DFT results

Task: estimate the PBEsol result for KNaNb2O6 (space group Pm, No. 6) (remark: doubtful: two programs disagree under PBEsol).
Answer: lowest zone-center optical phonon frequency (negative if imaginary) 20.46 cm^-1

Task: estimate the HSE06 result for ZnO (space group P4_2/mmc, No. 131).
Answer: lowest zone-center optical phonon frequency (negative if imaginary) -36.79 cm^-1

In the lab, unstrained InGaZnO4 (phase not stated) shows an electronic permittivity of 3.6.
Q: What does r²SCAN give for InGaZnO4 (space group R3m) (-0.75% uniaxial strain along [1-100])?
A: The lowest zone-center optical phonon frequency (negative if imaginary) is 89.34 cm^-1, the average electronic part of the relative permittivity is 4.075 and the long-wavelength index of refraction (isotropic average) is 2.019.

Q: What does HSE06 give for Ga2AlAs3 (space group P3m1, No. 156) ((0001) biaxial strain, ε = +1.2%)?
A: The lowest zone-center optical phonon frequency (negative if imaginary) is 40.92 cm^-1.

Q: What does PET-MAD-S 1.6+D3(BJ) (machine-learned potential) give for H6O2ICl (space group R3m) (-3% biaxial strain in the (0001) plane)?
A: The lowest zone-center optical phonon frequency (negative if imaginary) is 67.21 cm^-1.

Q: What does PBEsol give for BaZn3In (space group I4mm, No. 107)?
A: The lowest zone-center optical phonon frequency (negative if imaginary) is 37.54 cm^-1.

Task: estimate the PBEsol result for In5As2Sb3 (space group Imm2, No. 44) ((001) biaxial strain, ε = -4.5%).
Answer: lowest zone-center optical phonon frequency (negative if imaginary) 26.67 cm^-1

Q: What does PBEsol give for Hf3PbO8 (space group Immm, No. 71) ((001) biaxial strain, ε = -2%)?
A: The lowest zone-center optical phonon frequency (negative if imaginary) is 17.34 cm^-1, the average electronic part of the relative permittivity is 5.184 and the long-wavelength index of refraction (isotropic average) is 2.277.

Q: What does PBEsol give for delafossite AgAlO2 (space group R-3m, No. 166) (external pressure of 3 GPa)?
A: The lowest zone-center optical phonon frequency (negative if imaginary) is 98.13 cm^-1, the κl,avg (300 K) is 50.91 W/(m K), the in-plane (⊥ c) lattice thermal conductivity at room temperature is 54.87 W/(m K), the κph ∥ c at room temperature is 42.99 W/(m K) and the Tr(κL)/3 at room temperature with zero isotopic mass variance is 51.56 W/(m K).

Task: estimate the PBEsol result for GaP (space group P-6m2).
Answer: lowest zone-center optical phonon frequency (negative if imaginary) 81.91 cm^-1

Task: estimate the HSE06+D3 result for H5NBr2 (space group Imm2, No. 44).
Answer: lowest zone-center optical phonon frequency (negative if imaginary) 61.13 cm^-1

Q: What does PBEsol give for Ga5N2As3 (space group Imm2, No. 44)?
A: The lowest zone-center optical phonon frequency (negative if imaginary) is 65.78 cm^-1.